Simulation summary

a-SiO2 with an OH site density of 4.1 sites/nm², reaction [C6H6N]* + MoO2Cl2 → Cl* + [C6H6N]MoO2Cl at a full inhibitor layer of aniline (bound by aniline + OH* → C6H6N* + H2O; 3.4 per nm²), less one molecule per cell,, 1.45 nm² supercell, gas pressure 10 Pa by transition-state theory on r²SCAN+rVV10 (remark: not checked against measurements; one patch of a glass that a learned potential made; the slab has a lower form; with estimated vibrations) -> log10 of the net rate per site in s⁻¹ at 250 °C, ignoring competing reactions -9.3, log10 of the net rate per site in s⁻¹ at 400 °C, ignoring competing reactions -7.3, log10 of the net rate per site in s⁻¹ at 550 °C, ignoring competing reactions -5.9
monoclinic HfO2 in P21/c, interstitial Mo, net spin 0 μB at charge 0 and 1 μB at charge -1, in a metastable form at charge 0 by HISS (remark: a lower electronic state was found; the host also self-traps holes; such values missed their lab check) -> luminescence band width at 0 K for capture of a hole by the defect with charge -1 0.39 eV
Hf_ad on free-standing ML h-BN by r²SCAN+rVV10 (remark: not checked against measurements) -> E_f^0 referenced to hcp hafnium 5.82 eV
an isolated pair of neutral Mg and Tc atoms, lowest electronic state found, classical scattering by the repulsive part of the potential, by centre-of-mass energy by scalar-relativistic r²SCAN (remark: not checked against measurements) -> diffusion cross section at 100 eV 3.61 Å², diffusion cross section at 300 eV 2.09 Å², diffusion cross section at 1000 eV 1.01 Å², diffusion cross section at 3000 eV 0.481 Å²